DFT results

## CH3CH(CH3)NCHCNCH(CH3)CH3(a) → CH3CH(CH3)NCHCNC(CH3)CH3(a) + H(a) on the Si-terminated (111) face of NiSi2
rev-vdW-DF2 results
remark: not checked against measurements
reaction energy (each species adsorbed separately): 0.33 eV

## AlN(10-10) surface with every top-layer Al capped by one NH2 and every top-layer N capped by one H, reaction N-H* + SiH(NMe2)3 → N-SiH(NMe2)2* + HNMe2 (first ligand exchange), in-plane supercell area 0.93 nm²
RPBE//r2SCAN+rVV10 results
remark: not checked against measurements; other bonds change too
reaction energy (from the separated reactants to the separated products): 0.45 eV
reaction energy (from the separated reactants to the adsorbed products, before desorption): 0.60 eV
desorption energy of the gaseous product: -0.15 eV

## (CH3)3CNH2* → (CH3)3CNH* + H* on Mo(110)
r2SCAN+rVV10//rev-vdW-DF2 results
remark: not checked against measurements
reaction energy (each species adsorbed separately): -0.97 eV

## bare Pt(111) surface, reaction RuO4 → RuO3* + O* (dissociative adsorption), in-plane supercell area 1.07 nm²
rev-vdW-DF2//r2SCAN+rVV10 results
remark: not checked against measurements; its electronic state is in doubt
reaction energy (from the separated reactants to the product): -1.63 eV
reaction energy (from the separated reactants to the product, at the best site found): -1.92 eV

## bare Ru(0001) surface, reaction MoCp2H2 → C10H11Mo* + H* (by C-H scission; MoCp2H2 = bis(cyclopentadienyl)dihydridomolybdenum), in-plane cell area 1.01 nm²
RPBE//r2SCAN+rVV10 results
remark: not checked against measurements
reaction energy (from the separated reactants to the adsorbed products): -0.91 eV

## otherwise adsorbate-free Si(111)-2×2 with adatoms, reaction H* + H* → H2(g) (recombinative desorption) at an adatom and the nearest rest atom (Si-H and Si-H), in-plane supercell area 1.54 nm²
r2SCAN+rVV10 results
remark: not checked against measurements
reaction energy (to the separated products): 1.70 eV
reaction energy (to the adsorbed products, before desorption): 1.67 eV
desorption energy of the gaseous product: 0.03 eV

## reaction O2* → 2 O* on Ir(111) precovered with 1.2 (MeCp) per nm², slab cell with a surface area of 1.61 nm²
r2SCAN+rVV10//rev-vdW-DF2 results
remark: not checked against measurements
reaction energy (each species adsorbed separately): -2.46 eV

## otherwise H-covered Si(001)-2×1, with its top three layers of Ge, reaction Cl* + H* → HCl(g) (recombinative desorption) at the two atoms of one dimer (Ge-Cl and Ge-H), in-plane supercell area 2.36 nm²
RPBE//r2SCAN+rVV10 results
remark: not checked against measurements
reaction energy (to the separated products): 1.38 eV
reaction energy (to the adsorbed products, before desorption): 1.41 eV
desorption energy of the gaseous product: -0.03 eV

## the reaction Ti(NH3)CpCl3* → Ti(NH3)CpCl2* + Cl* on N/Ti-terminated TiN(100)
rev-vdW-DF2 results
remark: this method puts whole depositions too far uphill
reaction energy (each species adsorbed separately): 0.02 eV

## *MoF2 + *H → *MoF + *HF over Mo/N-terminated β-phase Mo2N(001)
r2SCAN+rVV10//rev-vdW-DF2 results
remark: this method puts whole depositions too far uphill
reaction energy (each species adsorbed separately): 1.85 eV

## cyclo[CH2CH2CHCHCH]* dissociation to CpH* and H* over Al/Co-terminated CoAl(110)
r2SCAN+rVV10//rev-vdW-DF2 results
remark: not checked against measurements; the slab's lower magnetic state isn't used
reaction energy (each species adsorbed separately): -0.93 eV

## reaction C2* → 2 C* on Sc/Si-terminated ScSi(010) (axes c < a < b)
optB88-vdW//rev-vdW-DF2 results
remark: not checked against measurements
reaction energy (each species adsorbed separately): 1.31 eV

## a-Si2N2O with NH2, OH and NH surface densities of 1.7, 3.4 and 3.4 nm⁻², reaction O-H* + BCl3 → O-BCl2* + HCl, in-plane cell area 1.18 nm²
ωB97M-V//r2SCAN+rVV10 results
remark: not checked against measurements; its edge-sharing tetrahedra may be unusually reactive; one patch of a glass that a learned potential made; the adsorbed by-product has given its proton to another atom; the slab has a lower form
reaction energy (from the separated reactants to the adsorbed products): -1.54 eV
desorption energy of the gaseous product: 0.66 eV

## amorphous Al2O3 with 7.2 OH per nm², reaction O-[C4H12NSi]* + AlMe2(OiPr) → O-AlMe(OiPr)* + [C4H12NSi]Me (AlMe2(OiPr) = isopropoxodimethylaluminium) at a full inhibitor layer of bis(dimethylamino)dimethylsilane (bound by SiMe2(NMe2)2 + H* → SiC4H12N* + C2H7N; 1.8 per nm²), less one molecule per cell,, 1.11 nm² cell
r2SCAN+rVV10 results
remark: not checked against measurements; one patch of a glass that a learned potential made; other bonds change too; the slab has a lower form
reaction energy (from the separated reactants to the adsorbed products): -1.98 eV
reaction energy (from the separated reactants to the separated products): -0.98 eV

## CH3C(CH3)NCH(a) → CH3C(CH2)NCH(a) + H(a) on the Si-terminated (111) face of CoSi2
RPBE//rev-vdW-DF2 results
remark: not checked against measurements
reaction energy (each species adsorbed separately): 0.45 eV

## reaction Al(CH3)2(Cp)* → Al(CH3)2* + (Cp)* on Al/Ir-terminated IrAl(110)
RPBE//rev-vdW-DF2 results
remark: this method puts whole depositions too far uphill
reaction energy (each species adsorbed separately): 0.00 eV

## bare Co(0001), reaction MoCl4* → MoCl3* + Cl* (further dissociation; following MoCl5 → MoCl4* + Cl*; the grafted Mo is bonded to seven Co of the surface), 0.84 nm² cell
rev-vdW-DF2//r2SCAN+rVV10 results
remark: not checked against measurements; its electronic state is in doubt
reaction energy: 0.25 eV

## elementary step *Al(CH3CH(CH2)CH3)2Cl → *Al(CH3CH(CH2)CH3)Cl + *CH3CH(CH2)CH3 over the Al–Ni-terminated NiAl (110) facet
rev-vdW-DF2 results
remark: this method puts whole depositions too far uphill
reaction energy (each species adsorbed separately): 0.11 eV

## amorphous Si3N4 with 4.3 NH2 and 4.3 NH per nm², carrying the product of Mo(C6H6)2 → Mo(C6H6)* + C6H6, reaction Mo(C6H6)* + H2 → MoH(C6H6·H)*, 1.16 nm² cell
r2SCAN+rVV10 results
remark: not checked against measurements; its edge-sharing tetrahedra may be unusually reactive; its electronic state is in doubt; one patch of a glass that a learned potential made; the precursor's own reaction is doubtful; the slab has a lower form
reaction energy (from the separated reactants to the adsorbed products, with the surface annealed): 0.05 eV

## Rh(111) bearing 9.1 terrace F per nm², etch step *RhF + *F → RhF2(g) (the Rh is an adatom, and takes F from the terrace), 0.99 nm² slab cell
r2SCAN+rVV10 results
remark: not checked against measurements; another form of the site takes a further ligand with no barrier; its electronic state is in doubt; r2SCAN+rVV10's magnetism here may be an artefact
reaction energy (to the adsorbed product in its lowest form found): -1.31 eV

## reaction AlCpCl* → AlCl* + (Cp)* on Al-terminated γ-TiAl(110)
r2SCAN+rVV10//rev-vdW-DF2 results
remark: this method puts whole depositions too far uphill; the slab's lower magnetic state isn't used
reaction energy (each species adsorbed separately): 0.29 eV

## the reaction Hf(N(CH3)2)N* + H* → HfN* + HN(CH3)2* on Hf/N-terminated HfN(100)
rev-vdW-DF2 results
remark: this method puts whole depositions too far uphill; the program warned about an electronic state
reaction energy (each species adsorbed separately): 1.07 eV

## PH3_ads → PH2_ads + H_ads on aluminum-terminated theta-phase CuAl2(001)
optB88-vdW//rev-vdW-DF2 results
remark: not checked against measurements
reaction energy (each species adsorbed separately): -0.52 eV

## reaction AlH2(Cp)* → AlH2* + (Cp)* on Al-terminated Al3Ta(110)
rev-vdW-DF2 results
remark: this method puts whole depositions too far uphill
reaction energy (each species adsorbed separately): 0.69 eV

## bare W(110) surface, reaction Mo(CO)6 → Mo(CO)6* (between the inhibitors) at a full inhibitor layer of isopropanol (bound by iPrOH → C3H7O* + ½ H2; 4.0 per nm²), in-plane cell area 1.48 nm²
optB88-vdW//r2SCAN+rVV10 results
remark: not checked against measurements; the inhibitors move aside, over an unknown barrier
reaction energy (from the separated reactants to the adsorbed products): -2.14 eV

## SiCl3(a) → SiCl2(a) + Cl(a) on the Si-terminated (110) face of Mo5Si3
rev-vdW-DF2 results
remark: not checked against measurements
reaction energy (each species adsorbed separately): -0.82 eV

## the reaction Ru(cyclo[C(CHCH3)CHCHCHCH])(EtCp)* → Ru(EtCp)* + cyclo[C(CHCH3)CHCHCHCH]* on Al-terminated RuAl(100)
r2SCAN+rVV10//rev-vdW-DF2 results
remark: this method puts whole depositions too far uphill; a bond is so stretched that an adsorbate may be little more than its pieces
reaction energy (each species adsorbed separately): -1.10 eV

## amorphous SiO2 with 4.1 OH per nm², reaction [C4H7O2]* + HfCl4 → Cl* + [C4H7O2]HfCl3 at a full inhibitor layer of butanoic acid (bound by nPrCOOH + OH* → C4H7O2* + H2O; 3.4 per nm²), 1.45 nm² cell
rev-vdW-DF2//r2SCAN+rVV10 results
remark: not checked against measurements; one patch of a glass that a learned potential made; the slab has a lower form
reaction energy (from the separated reactants to the adsorbed products): -1.05 eV

## clean GaAs(001)-β2(2×4), strained by −3.0% in its plane, reaction 2 As (top layer) → As2(g) + a dimer vacancy (desorption of a group V dimer) at the two atoms of one dimer (bare As and bare As), the dimer is a top one, 2.40 nm² cell
r2SCAN+rVV10 results
remark: not checked against measurements; for the first to leave a perfect terrace
reaction energy (to the separated products): 3.52 eV

## formation of SiN(C(CH3)(NCH3))(CH3)* and H* from SiHN(C(CH3)(NCH3))(CH3)* on the Si-terminated (011) facet of RhSi in the MnP structure (indexed with b < a < c)
optB88-vdW//rev-vdW-DF2 results
remark: not checked against measurements
reaction energy (each species adsorbed separately): -0.02 eV

## amorphous HfO2 with 6.7 OH per nm², reaction O-H* + RuCpEt(CO)2 → O-Ru(C5H5)(CO)2* + C2H6 (RuCpEt(CO)2 = dicarbonyl(cyclopentadienyl)(ethyl)ruthenium), 1.19 nm² cell
r2SCAN+rVV10 results
remark: not checked against measurements; one patch of a glass that a learned potential made
reaction energy (from the separated reactants to the adsorbed products): -1.09 eV
reaction energy (from the separated reactants to the separated products): -0.76 eV
desorption energy of the gaseous product: 0.34 eV

## amorphous MoO3 with 4.1 OH/nm² (model of the native oxide on Mo), reaction RuO4 → RuO4 (which only trades O with the surface, and is left with no bond to it), in-plane cell area 1.46 nm²
rev-vdW-DF2//r2SCAN+rVV10 results
remark: not checked against measurements; a product has no bond to the surface, and might desorb; one patch of a glass that a learned potential made
reaction energy (from the separated reactants to the adsorbed products): -0.35 eV